Computed values

SrCa<sub>2</sub>Pd<sub>2</sub> (space group P4/mbm), neutral missing Ca atom, 30-atom supercell, referenced to the pure elements / SevenNet-l3i5 (machine-learned potential) / formation energy 1.66 eV
Hf<sub>2</sub>Zr<sub>2</sub>N<sub>3</sub> (space group P-1), neutral missing N atom (next to 2 Hf and 4 Zr), 28-atom supercell, referenced to the pure elements / PET-MAD-S 1.6 (machine-learned potential) / formation energy 4.43 eV
La<sub>2</sub>Zn<sub>4</sub>SnGe<sub>3</sub> (space group P-4m2), neutral missing Ge atom (5-fold site), 30-atom supercell, referenced to the pure elements / r2SCAN / formation energy 0.09 eV
Ta<sub>3</sub>Nb<sub>2</sub>VC<sub>6</sub> (space group C2/m), neutral missing C atom (site 2 of 2), 36-atom supercell, referenced to the pure elements / TM (remark: doubtful: it includes the strain energy of another functional's geometry) / formation energy 0.47 eV
TaP (space group I41md), neutral P interstitial, 36-atom cell, P-rich / rev-vdW-DF2 (remark: doubtful: it includes the strain energy of another functional's geometry) / formation energy 4.31 eV
HfRh6Ga (space group P4/mmm), neutral O interstitial, 32-atom cell, from the pure elements / HSE06 (remark: doubtful: it includes the strain energy of another functional's geometry) / formation energy -0.79 eV
Ta<sub>2</sub>MoN<sub>3</sub> (space group P-6m2), neutral Mo-on-Ta antisite defect, 24-atom supercell, referenced to the pure elements / HSE06 (remark: doubtful: it includes the strain energy of another functional's geometry) / formation energy 1.80 eV
Sr<sub>2</sub>LaCu<sub>9</sub> (space group C2/m), neutral La-on-Sr antisite defect, 36-atom supercell, referenced to the pure elements / optPBE-vdW (remark: doubtful: it includes the strain energy of another functional's geometry) / formation energy -0.28 eV
Ti3Ta2NbRu6 (space group I4/mmm), neutral Ti vacancy (site 1 of 2), 24-atom cell, from the pure elements / PBEsol / formation energy 1.98 eV
Ti3CS (space group Cmcm), neutral C vacancy, 30-atom cell, from the pure elements / HSE06 (remark: doubtful: it includes the strain energy of another functional's geometry) / formation energy 2.50 eV
In<sub>8</sub>P<sub>6</sub>AsSb (space group Pm), neutral In self-interstitial, 32-atom supercell, referenced to the pure elements / PET-OMat-S (machine-learned potential) / formation energy 2.37 eV
Hf<sub>2</sub>TaSSe<sub>5</sub>, neutral S-on-Se antisite defect (site 2 of 5) in a sheet, 27-atom supercell, referenced to the pure elements / r2SCAN+D3(BJ)+SOC (remark: doubtful: it includes the strain energy of another functional's geometry) / formation energy -0.48 eV
Pt<sub>7</sub>Cu<sub>2</sub> (space group P-31m), neutral missing Cu atom, supercell size: 27 atoms, chemical potential limit: Pt-rich / PET-MAD-S 1.6 (machine-learned potential) / formation energy 0.68 eV
Y<sub>2</sub>Pt<sub>3</sub>PdGa<sub>2</sub> (space group P3m1), neutral missing Y atom (next to 6 Ga, 1 Pd and 7 Pt), 32-atom supercell, referenced to the pure elements / PBEsol / formation energy 4.65 eV
Ag<sub>3</sub>In<sub>2</sub>GaSe<sub>6</sub> (space group C2), neutral missing Se atom (site 3 of 6), 24-atom supercell, referenced to the pure elements / HSE06 / formation energy 2.52 eV
Y<sub>8</sub>SiBi<sub>3</sub>Te<sub>4</sub> (space group R-3m), neutral missing Te atom (site 1 of 2), 32-atom supercell, referenced to the pure elements / r2SCAN / formation energy 4.27 eV
B<sub>6</sub>P<sub>3</sub>AsSb<sub>2</sub> (space group Cm), neutral P-on-B antisite defect (next to 4 P), 36-atom supercell, referenced to the pure elements / LDA (remark: doubtful: it includes the strain energy of another functional's geometry) / formation energy 2.08 eV
Ni<sub>4</sub>GeSi (space group P4mm), neutral missing Si atom, 24-atom supercell, referenced to the pure elements / SevenNet-l3i5 (machine-learned potential) / formation energy 2.83 eV
HfNb<sub>11</sub> (space group C2/m), neutral Hf-on-Nb antisite defect (site 2 of 5), supercell size: 36 atoms, chemical potential limit: Nb-rich / HSE06 (remark: doubtful: it includes the strain energy of another functional's geometry) / formation energy -0.22 eV
Rb2LiAlH6 (space group P-3m1), neutral F interstitial, 60-atom cell, from the pure elements / HSE06 (remark: doubtful: it includes the strain energy of another functional's geometry) / formation energy -3.15 eV
Sr<sub>2</sub>Rh<sub>3</sub>PtGa<sub>4</sub> (space group P-4m2), neutral missing Rh atom (5-fold site), 30-atom supercell, referenced to the pure elements / rev-vdW-DF2 (remark: doubtful: it includes the strain energy of another functional's geometry) / formation energy 1.27 eV
MgHg<sub>2</sub>Zn<sub>2</sub>Te<sub>5</sub> (space group Cm), neutral Hg-on-Zn antisite defect (site 1 of 2), 30-atom supercell, referenced to the pure elements / PBEsol / formation energy 0.41 eV
SiAs, neutral Si vacancy (site 3 of 3) in a sheet, 36-atom cell, As-rich / mBEEF (remark: doubtful: it includes the strain energy of another functional's geometry) / formation energy 2.17 eV
Zr3Ti2Ir3 (space group P63/mcm), neutral Ir vacancy, 32-atom cell, from the pure elements / PET-OMAD-S (machine-learned potential) / formation energy 3.15 eV
CaRuBi2O8 (space group P2/m), neutral O vacancy (site 1 of 3), 24-atom cell, from the pure elements / SOGGA / formation energy 0.47 eV
Cs<sub>2</sub>Se<sub>2</sub>O<sub>5</sub> (space group P1), neutral missing Cs atom (7-fold site), 27-atom supercell, referenced to the pure elements / PBEsol / formation energy 4.59 eV
Mo<sub>2</sub>Se<sub>3</sub>Te, neutral missing Te atom in a sheet, 36-atom supercell, referenced to the pure elements / vdW-DF2 (remark: doubtful: it includes the strain energy of another functional's geometry) / formation energy 0.35 eV
BaSrFe2O6 (space group P4/mmm), neutral Ba vacancy, 40-atom cell, from the pure elements / MS-B86bl (remark: doubtful: it includes the strain energy of another functional's geometry) / formation energy 7.72 eV
KTi2F7 (space group Cmmm), neutral V_F center (site 1 of 3), relative to the pure elements, supercell of 30 atoms / r2SCAN / formation energy 5.20 eV
CdZn<sub>5</sub>S<sub>6</sub> (space group R3), neutral H at an interstitial site, 24-atom supercell, referenced to the pure elements / PET-OMat-S (machine-learned potential) / formation energy 1.81 eV
Cu2Ni3Ge2 (space group R-3m), neutral H interstitial, 28-atom cell, from the pure elements / PET-OMAD-S (machine-learned potential) / formation energy 0.40 eV
Zr5TiN6 (space group C2/m), neutral Zr vacancy (site 3 of 3), 36-atom cell, from the pure elements / PBEsol (remark: doubtful) / formation energy 3.45 eV